Formula & Case & Functional & Remark & 0 K thermochemical threshold energy [eV] \\
\hline
the gas-phase dissociative ionization e⁻ + LaO(OH) → LaO + OH⁺ + 2 e⁻ & - & ωB97M-V//ωB97X-D3(BJ) & not checked against measurements & 17.77 \\
gas-phase dissociative electron attachment e⁻ + TaCl4(OSiMe3) → TaCl3(OSiMe3)⁻ + Cl & - & r2SCAN-D4//ωB97X-D3(BJ) & not checked against measurements & 2.61 \\
the gas-phase dissociative ionization e⁻ + SnH2Et → SnHEt⁺ + H + 2 e⁻ & - & PBE0-D3(BJ)//ωB97X-D3(BJ) & not checked against measurements & 9.77 \\
gas-phase dissociative ionization e⁻ + AlCl(OMe) → Al(OMe)⁺ + Cl + 2 e⁻ & - & B2GP-PLYP-D3(BJ)//ωB97X-D3(BJ) & not checked against measurements & 11.59 \\
the gas-phase dissociative ionization e⁻ + GeMe(OMe) → GeMe⁺ + OCH3 + 2 e⁻ & - & ωB97M-V//ωB97X-D3(BJ) & not checked against measurements & 10.71 \\
gas-phase dissociative ionization e⁻ + Ir(thd) → Ir + thd⁺ (rearranged) + 2 e⁻ & thd: 2,2,6,6-tetramethyl-3,5-heptanedionato & ωB97M-V//ωB97X-D3(BJ) & not checked against measurements; includes a large, rough spin-orbit shift & 9.24 \\
gas-phase reaction e + Fe(CO)3(PH3) → PH3⁺ + Fe(CO)3 + 2e & - & PBE0-D3(BJ)//ωB97X-D3(BJ) & not checked against measurements; a ground state's spin is unsure & 10.94 \\
dissociative attachment process e + IrOBr4 → Br⁻ + IrOBr3 in the gas phase & - & CCSD(T)//ωB97X-D3(BJ) & not checked against measurements; some of this molecule's thresholds have a large triples correction & -2.45 \\
gas-phase dissociative ionization e⁻ + Hhfac → CF3C(OH)CHCO + CF3⁺ + 2 e⁻ & parent molecule: hexafluoroacetylacetone (enol) & r2SCAN-D4//ωB97X-D3(BJ) & - & 12.64 \\
the gas-phase dissociative electron attachment e⁻ + CHFI2 → CHI2 + F⁻ & - & PBE0-D3(BJ)//ωB97X-D3(BJ) & not checked against measurements & 1.10 \\
the gas-phase dissociative ionization e⁻ + NO2 → NO + O⁺ + 2 e⁻ & - & CCSD(T)//ωB97X-D3(BJ) & not checked against measurements & 16.52 \\
dissociative attachment process e + CH3CHFCH3 → H⁻ + CH3CHFCH2 in the gas phase & parent molecule: 2-fluoropropane & CCSD(T)//ωB97X-D3(BJ) & not checked against measurements & 3.65 \\
gas-phase DEA channel SiF4(py) + e⁻ → SiF4⁻ + py & py: pyridine & B2GP-PLYP-D3(BJ)//ωB97X-D3(BJ) & not checked against measurements & 0.78 \\
gas-phase dissociative electron attachment e⁻ + SiMe2Et → SiMe2 + C2H5⁻ & - & PBE0-D3(BJ)//ωB97X-D3(BJ) & not checked against measurements & 3.01 \\
gas-phase dissociative ionization e⁻ + SnPhCl3 → SnCl3⁺ + Ph + 2 e⁻ & - & B2GP-PLYP-D3(BJ)//ωB97X-D3(BJ) & not checked against measurements & 12.05 \\
PCl2 + Cl⁺ + 2e⁻ channel in the electron ionization of gas-phase PCl3 & - & r2SCAN-D4//ωB97X-D3(BJ) & not checked against measurements & 16.26 \\
polar dissociation of an isolated LuBr3 molecule to LuBr2⁺ and Br⁻ by electron impact & - & ωB97M-V//ωB97X-D3(BJ) & not checked against measurements & 8.17 \\
gas-phase DI process e⁻ + IrCl(NH2) → 2e⁻ + IrCl⁺ + NH2 & - & r2SCAN-D4//ωB97X-D3(BJ) & not checked against measurements; a ground state's spin is unsure & 12.63 \\
gas-phase dissociative electron attachment e⁻ + AuMe(C2H4) → Au(C2H4)⁻ (as loosely held pieces) + CH3 & - & PBE0-D3(BJ)//ωB97X-D3(BJ) & not checked against measurements & 1.57 \\
the gas-phase dissociative electron attachment e⁻ + Ru(C6H6)(C4H6) → Ru(C4H6)⁻ + C6H6 & ligand: butadiene & B2GP-PLYP-D3(BJ)//ωB97X-D3(BJ) & not checked against measurements & 3.10 \\
CF2⁺ formation from gas-phase CF2I (e⁻ + CF2I → CF2⁺ + I + 2e⁻) & - & PBE0-D3(BJ)//ωB97X-D3(BJ) & not checked against measurements & 12.23 \\
CF2CFCF2⁺ formation from gas-phase C3F6 (e⁻ + C3F6 → CF2CFCF2⁺ + F + 2e⁻) & parent molecule: hexafluoropropene & PBE0-D3(BJ)//ωB97X-D3(BJ) & - & 12.63 \\
gas-phase dissociative ionization e⁻ + BCl3(NCMe) → BCl3 + MeCN⁺ + 2 e⁻ & NCMe: acetonitrile & ωB97M-V//ωB97X-D3(BJ) & not checked against measurements & 12.18 \\
the gas-phase dissociative electron attachment e⁻ + CF3CHFCHF2 → CHF2CHCF3⁻ + F & parent molecule: 1,1,1,2,3,3-hexafluoropropane & ωB97M-V//ωB97X-D3(BJ) & not checked against measurements & 2.26 \\
FeH⁺ formation from gas-phase FeH2 (e⁻ + FeH2 → FeH⁺ + H + 2e⁻) & - & ωB97M-V//ωB97X-D3(BJ) & not checked against measurements & 10.34 \\
gas-phase reaction e + As(SiH3) → SiH3⁺ + As + 2e & - & B2GP-PLYP-D3(BJ)//ωB97X-D3(BJ) & not checked against measurements & 10.42 \\
Ga(NH2)(g) + e⁻ → Ga(g) + NH2⁻(g) & - & CCSD(T)//ωB97X-D3(BJ) & not checked against measurements & 2.97 \\
dissociative electron attachment to gas-phase Mo(CO)2(NO) producing Mo(CO)2⁻ and NO & - & B2GP-PLYP-D3(BJ)//ωB97X-D3(BJ) & not checked against measurements; spin-contaminated & 1.23 \\
the gas-phase dissociative ionization e⁻ + SnBrI3 → SnI3 + Br⁺ + 2 e⁻ & - & B2GP-PLYP-D3(BJ)//ωB97X-D3(BJ) & not checked against measurements & 14.51 \\
the gas-phase dissociative ionization e⁻ + Se(NH2)2 → Se(NH2) + NH2⁺ + 2 e⁻ & - & CCSD(T)//ωB97X-D3(BJ) & not checked against measurements & 13.45 \\
the gas-phase dissociative electron attachment e⁻ + Ti(SiH3)(OMe)3 → Ti(SiH3)(OMe)2 + OCH3⁻ & - & ωB97M-V//ωB97X-D3(BJ) & not checked against measurements & 2.73 \\
gas-phase dissociative ionization e⁻ + InH2(NHtBu) → InH2 + NHtBu⁺ (rearranged) + 2 e⁻ & - & PBE0-D3(BJ)//ωB97X-D3(BJ) & not checked against measurements & 7.83 \\